DFT results

amorphous Sn23Ga10.3In2.1O64.6 by r2SCAN+rVV10 (remark: a learned potential made the glass) → high-frequency dielectric constant 4.21, ε_s 14.8
amorphous Si37.2Mg5.6O11.4N45.7 by r2SCAN+rVV10 (remark: a learned potential made the glass) → high-frequency dielectric constant 3.68, ε_s 8.22
amorphous Ba16.5B14Si10.7O58.8 by r2SCAN+rVV10 (remark: a learned potential made the glass) → high-frequency dielectric constant 2.73, ε_s 9.49
amorphous Sn25.9Zn8Ga2.6O63.6 by r2SCAN+rVV10 (remark: a learned potential made the glass) → high-frequency dielectric constant 4.22, ε_s 14.2
amorphous Si oxynitride with 30% N by r2SCAN+rVV10 (remark: a learned potential made the glass; the cells have voids) → high-frequency dielectric constant 2.63, ε_s 4.98
amorphous Hf16.7Ti7.8Zr5.4Sc4.1O66 by r2SCAN+rVV10 (remark: a learned potential made the glass) → high-frequency dielectric constant 4.65, ε_s 23.3
amorphous GeSbTe (atomic ratio Ge:Sb:Te = 14:33:53) by r2SCAN+rVV10 (remark: a learned potential made the glass) → high-frequency dielectric constant 21.3, ε_s 44.3
amorphous GeSiSe (atomic ratio Ge:Si:Se = 25:22:53) by r2SCAN+rVV10 (remark: a learned potential made the glass) → high-frequency dielectric constant 8.02, ε_s 13.2
amorphous Hf34.9Al1.9Si1.9O30.6N30.6 by r2SCAN+rVV10 (remark: a learned potential made the glass) → high-frequency dielectric constant 5.80, ε_s 23.9
amorphous Hf18Si9La7.6O65.4 by r2SCAN+rVV10 (remark: a learned potential made the glass) → high-frequency dielectric constant 3.79, ε_s 17.7
amorphous Si58Al33Ca9 oxide by r2SCAN+rVV10 (remark: a learned potential made the glass) → high-frequency dielectric constant 2.40, ε_s 5.89
amorphous Si31Mg3.4O65.5 by r2SCAN+rVV10 (remark: a learned potential made the glass) → high-frequency dielectric constant 2.23, ε_s 4.47
amorphous Ta63Si24La13 oxide by r2SCAN+rVV10 (remark: a learned potential made the glass) → high-frequency dielectric constant 3.81, ε_s 15.8
amorphous Al22Si18O42N18 by r2SCAN+rVV10 (remark: a learned potential made the glass) → high-frequency dielectric constant 3.02, ε_s 7.55
amorphous La26Hf6.8Si4.9O62.3 by r2SCAN+rVV10 (remark: a learned potential made the glass) → high-frequency dielectric constant 4.05, ε_s 22.6
amorphous Al22.6Si9.3Ti5.2O62.9 by r2SCAN+rVV10 (remark: a learned potential made the glass) → high-frequency dielectric constant 2.93, ε_s 8.44